DFT results

Crystal & Space group & System & measured & Method & Remark & Result \\
\hline
CuCl2 & Fm-3m & - & - & PBEsol+D3(BJ) & - & calculated band gap 0.00 eV \\
Pb3NiP4 & I-42m, no. 121 & at 4 GPa & - & SCAN & - & calculated band gap 0.00 eV \\
In2Ge2O7 & Fd-3m & - & - & PBE & - & electron effective mass 0.17 m_e \\
ordered Ga0.5Al0.5N & Pmc21, no. 26 & - & - & PBEsol & - & lowest optical phonon at the zone centre (negative if imaginary) 140.1 cm⁻¹ \\
ordered Sn0.5Si0.5O2 & P2, no. 3 & using the TiSiO4 cell parameters & - & r2SCAN & - & calculated smallest direct gap 3.369 eV \\
AgSb2Au & Cmmm, no. 65 & at 4.5 GPa & - & PBE & - & volume 22.4 Å³/atom \\
ordered Zr0.5Ti0.5S2 & R-3m, no. 166 & - & - & r2SCAN & - & volume 18.1 Å³/atom \\
Sc2YTiO6 & P4/mmm, no. 123 & - & - & MACE-MPA-0 (machine-learned potential) & - & volume 12.8 Å³/atom \\
Pb6OS5 & C2/m & - & - & r2SCAN & - & hole mass (harmonic mean over directions) 0.174 m_e \\
Bi3SbS3Te3 & - & freestanding sheet & - & PBE & - & calculated band gap 0.80 eV \\
NbHfTe4 & P2/m, no. 10 & - & - & PET-OMat-S (machine-learned potential) & doubtful: it includes the strain energy of another functional's geometry & formation energy -0.61 eV/atom \\
cinnabar-type mercury telluride & - & ε_biax = +2% in the (0001) plane, all other strains zero & unstrained HgTe (zincblende, F-43m): band gap = 0.0 eV (298 K, zero-gap, direct) & PBEsol & - & calculated band gap 0.30 eV \\
GaAlIn6S8 & Amm2, no. 38 & -1.2% (010) biaxial strain & - & PBE & - & volume 27.1 Å³/atom \\
SnMgO2 & P4mm & at 3 GPa & - & LDA & - & calculated band gap 1.00 eV \\
FeCl2 & P42/mnm & -0.8% biaxial strain in the (001) plane & - & PBE & not the ground state; doubtful & density of states within about 0.2 eV of the Fermi level 1.188 states/eV per atom; energy relative to the unstrained cell 0.299 meV/atom \\
Ni3Si & Pm-3m & - & band gap = 0 eV (metallic, no gap) & WC & - & calculated band gap 0.00 eV \\
NbZrSr2O6 & P4/mmm, no. 123 & - & - & MACE-MPA-0 (machine-learned potential) & - & volume 14.2 Å³/atom \\
TlCr2Mo4O17 & P-3m1, no. 164 & - & - & PBE+U & - & largest spin moment on one atom 2.240 μB \\
NbTaCu2S6 & Pmc21, no. 26 & - & - & PBE & - & volume 20.3 Å³/atom \\
Fe2BaP2O8 & P-1, no. 2 & ε_[010] = +0.8%, uniaxial & - & r2SCAN & - & magnetic moment 0.62 μB/atom \\
copper gallium oxide & P3m1, no. 156 & - & - & PBE+D3(BJ) & - & magnetic moment 0.03 μB/atom \\
SnHfS2Se2 & - & freestanding sheet & - & r2SCAN & doubtful & work function 6.20 eV \\
Ga3Sc2AlN6 & P3m1, no. 156 & - & - & PET-MAD-S 1.6 (machine-learned potential) & - & bulk modulus 238 GPa \\
perovskite cadmium metastannate & - & - & - & r2SCAN+D3(BJ) & doubtful: it includes the strain energy of another functional's geometry & energy relative to the R32 structure -45.07 meV/atom \\